First-principles data

| Formula | Symmetry | Case | Functional | Remark | Computed minimum vertical band gap [eV] |
|---|---|---|---|---|---|
| Mg3Cd4SeTe6 | Cm | - | HSE06@PBE | - | 2.017 |
| HfWO5 | Pm | (010) biaxial strain, ε = -2% | DFT-PBEsol | - | 0.302 |
| Mo2SSe2Te | P3m1 | +1.5% biaxial strain in the (0001) plane | PBE+D3(BJ) | - | 1.299 |
| Ga8P7As | R3 | -1% biaxial strain in the (0001) plane | HSE06@PBE | - | 0.721 |
| Sc2ZnGeO6 | P-6m2 | - | DFT-PBEsol | doubtful | 0.159 |
| KSn4P3O12 | R3c | - | DFT-PBE | - | 3.813 |
| PtPdF8 | C2 | uniaxial [100] strain of +0.5% | HSE06@PBE | - | 2.432 |
| magnesite (MgCO3) | - | uniaxial [11-20] strain of +1.2% | DFT-PBE | - | 5.602 |